DFT results

1. Rb4Mo5O15(SeO3)2·2H2O (space group C2): r2SCAN+SOC valence spin splitting 0.00 meV, conduction spin splitting 2 meV
2. tetragonal Sc3As2Te (space group I4/mmm, no. 139): DFT-r2SCAN interband ε2 (3 eV) 11, interband ε2 (5 eV) 7.7